Simulation summary

| Crystal | Symmetry | System | Functional | Remark | Result |
|---|---|---|---|---|---|
| nickel monoaluminide (NiAl) | No. 221 | W on the Al site | optB86b-vdW on r2SCAN geometries | not checked against measurements | solution energy of W relative to bulk W and bulk Al 2.33 eV |
| N dopant at the O site of amorphous In-Ga-O with cation ratio In:Ga = 1:2 | - | mean over sites | HSE06 (relaxed in HSE06) | a learned potential made the glass; not checked against measurements, and a related check on crystals missed | ΔE for filling V_O with ½N2 (q = 0 → -1, EF = E_CBM, negative if favorable) -0.18 eV; ΔE for filling V_O with ½N2 (q = +2 → -1, EF = E_CBM, negative if favorable) -0.63 eV |
| free pair of neutral strontium and indium atoms | - | lowest electronic state found, relative to the separate atoms | scalar-relativistic ωB97M-V | not checked against measurements | interaction energy ΔE_int at 2.2 Å 3.543 eV; interaction energy ΔE_int at 2.4 Å 1.798 eV; interaction energy ΔE_int at 2.6 Å 0.891 eV; interaction energy ΔE_int at 2.8 Å 0.324 eV |
| diamond cubic elemental silicon | - | pair made of substitutional S and Cl at an interstitial site, charge 0, spin 1/2, about Cs symmetry, nucleus: S with 2 Si at 2.18 Å, part of the defect, 3.28 Å from the atom with the most spin | PBEsol on HSE06 geometries | - | spin density integrated over the atom's Voronoi cell 0.020 electrons |
| Si0.5Ge0.5(100)-(2×1), with one Cl on each dimer atom | - | etch step (*Si)2(*SiCl)GeCl + Cl(g) → Ge-Cl-Si, with the radical bridging the two atoms whose bond has parted (Cl• breaking the Ge-Si dimer bond, from the Ge side), at a site where one Ge atom starts bonded to Cl at 2.16, Si at 2.40, Si at 2.41, Si at 2.46 Å, 1.22 nm² cell | r2SCAN+rVV10 | not checked against measurements; one random arrangement of the alloy; without the halogen atom's spin-orbit coupling | pre-reaction adsorption energy, negative for a bound state -0.26 eV |
| initially bare CoSi2(111), ending in a Si-Co-Si trilayer, after adsorbing 8.2 H per nm² | - | removal of one surface atom as SiH4(g), 1.10 nm² cell | r2SCAN+rVV10 | not checked against measurements; an upper bound | energy of removal at the most favourable site found, using surface ligands where any are needed 3.89 eV |
| non-polar orthorhombic (Pbcn) HfO2 with Al on 12.5% of the cation sites and compensating vacancies on 3.12% of the O sites, with the dopants clustered on neighbouring sites | - | stress-free, Hf28Al4O62 cell | HSE06 on r2SCAN+rVV10 geometries | not checked against measurements | E_HOMO − E_HOMO(polar Pca2_1 phase), anion-aligned -0.13 eV; CBO with respect to the polar Pca21 phase, aligned at the anions 0.04 eV |
| monoclinic (P21/c) HfO2 with Ti on 6.25% of the cation sites | - | stress-free, one quasi-random Hf30Ti2O64 cell | PBEsol | not checked against measurements | theoretical band gap Eg (counting any defect levels) 2.96 eV |
| [As(H3SiO4)(OH)2] species in an aqueous medium | - | trigonal pyramidal, singlet, ligand bound by 1 O, protonated at O ×3; ligand, in any protonation state: silicate | B3LYP-D4/C-PCM with no outer waters | - | harmonic wavenumber of the highest-frequency mode 3811 1/cm |
| zinc monosulfide (ZnS) | No. 216 | (111) ISF, under 3% tensile strain along the plane's normal, counting the work against that constant stress, repeated every 45 Å | HSE06 on r2SCAN geometries | not checked against measurements; a shift away from the gap comes only from the repetition | theoretical BGN -0.003 eV; ΔE_VBM (E_VBM minus that of the perfect crystal) 0.004 eV; conduction band offset relative to the perfect crystal (positive upward) 0.008 eV |
| free pair of neutral titanium and iodine atoms | - | lowest electronic state found, positive if the I end is positive | scalar-relativistic r2SCAN | - | electric dipole moment μ(r = 1.2 Å) 0.42 D; electric dipole moment μ(r = 1.3 Å) 0.53 D; electric dipole moment μ(r = 1.4 Å) -0.95 D; electric dipole moment μ(r = 1.5 Å) -1.98 D; electric dipole moment μ(r = 1.6 Å) -1.98 D; electric dipole moment μ(r = 1.8 Å) -1.64 D |
| one Al atom on free-standing monolayer 1T-HfSe2 with one Se vacancy in the upper face | - | at the transition state for passing through | r2SCAN+rVV10 | the spin state depends on the k-mesh | Hirshfeld spin moment of Al 0.25 μ_B; total magnetic moment 3 μ_B |
| amorphous HfO2 with 6.7 OH per nm² | - | reaction O-H* + RuO4 → O-RuO3(OH)*, 1.19 nm² cell | optB88-vdW//r2SCAN+rVV10 | r2SCAN+rVV10 missed its lab check on barriers; a structure isn't fully relaxed; one patch of a glass that a learned potential made | surface reaction barrier starting from the adsorbed state 1.41 eV |
| cyclo[CH2CH2CH2CH2CH2CH2CH2CH2]* + * → cyclo[CH2CH2CH2CH2CH2CH2CH2CH]* + H* over Ir(211) | - | - | r2SCAN+rVV10//rev-vdW-DF2 | not checked against measurements | ΔE_rxn (species adsorbed separately) -0.85 eV |
| gas-phase electron-impact dissociative ionization e + Mo(O2CH)3 → Mo(O2CH)2⁺ + O2CH + 2e | - | - | PBE0-D3(BJ)//ωB97X-D3(BJ) | not checked against measurements | thermodynamic threshold (T = 0 K) 11.87 eV |
| TiCl4 adsorbed on InP(100)-(2×2), ending in P dimers with one H each | - | coverage 0.72 per nm², intact | ωB97M-V//r2SCAN+rVV10 | not checked against measurements | E_ads (negative for stable adsorption) -1.14 eV |
| random wurtzite Ga0.75Sc0.25N alloy | - | - | r2SCAN | - | a 3.273 Å; lattice constant c 5.207 Å; mean Ga-N bond length 1.960 Å; mean N-Sc bond length 2.078 Å |
| acetylacetone (enol) adsorbed on bare C54-TiSi2(001) | - | coverage 0.64 per nm², intact | r2SCAN+rVV10 | the thin slab distorts; the surface is metastable, as it has a lower form | adsorption-induced deformation energy of the surface 0.39 eV; ΔE_def of the adsorbate 4.86 eV; ΔE_int of the deformed adsorbate and slab -7.69 eV; nonlocal dispersion component of E_ads -0.49 eV |
| N2* → 2 N* on Mo(321) | - | - | r2SCAN+rVV10//rev-vdW-DF2 | not checked against measurements | ΔE_rxn (species adsorbed separately) -1.68 eV |
| indium mononitride (InN) | No. 186 | IDB* inversion domain boundary on (10-10), under 2% compressive biaxial strain in the plane, repeated every 32 Å | r2SCAN | not checked against measurements; a shift away from the gap comes only from the repetition | theoretical BGN -0.001 eV; ΔE_VBM (E_VBM minus that of the perfect crystal) 0.006 eV; conduction band offset relative to the perfect crystal (positive upward) 0.007 eV |
| C7H7N2⁺ in water | - | singlet, protonated at ring N ×2; ligand, in any protonation state: benzimidazole | B3LYP-D4/C-PCM with no outer waters | - | harmonic wavenumber of the highest-frequency mode 3581 1/cm |
| bond-cleaving attack of HF, accompanied by H3PO4, on the Si–N bond of the Si3N4 cluster model Si(NH2)3-NH2 in water | - | 3 further explicit waters, etchant at 1 mol/L, its parts already together, associative path | ωB97M-V/SMD//B3LYP-D4 | this method missed its lab check; the change with temperature is unreliable; ωB97M-V's Si-N barriers are far below those from measured etch rates | effective activation Gibbs energy at 80 °C (maximum rise above the lowest preceding minimum, reactants and off-path minima included) 107.4 kJ/mol; log10 of the Eyring rate constant per bond (s⁻¹) at 80 °C and 1 M preassociated etchant -3.0; effective activation Gibbs energy at 160 °C (maximum rise above the lowest preceding minimum, reactants and off-path minima included) 106.4 kJ/mol; log10 of the Eyring rate constant per bond (s⁻¹) at 160 °C and 1 M preassociated etchant 0.1 |
| molybdenum cluster (n = 5) on a monolayer MoSe2 support | - | lowest form found, unreacted with the surface | rev-vdW-DF2 | the same calculation in r2SCAN+rVV10 missed its lab check | energy released per atom when isolated adatoms aggregate into the cluster (positive if exothermic) 2.79 eV; ΔE per atom relative to bulk metal 2.83 eV; cluster binding energy per atom with respect to atoms in vacuum (> 0 if bound) 3.93 eV |
| molecular O2 trapped interstitially in an amorphous In/Ga/Zn oxide, In:Ga:Zn = 4:2:3 | - | mean over sites beside voids, Fermi level at the conduction band minimum, against O2 gas | HSE06 | a learned potential made the glass; not checked against measurements, and a related check on crystals missed; without dispersion | energy required to form the defect in charge state -1 0.61 eV; energy required to form the defect in charge state -2 0.33 eV; energy required to form the defect in charge state 0 1.38 eV |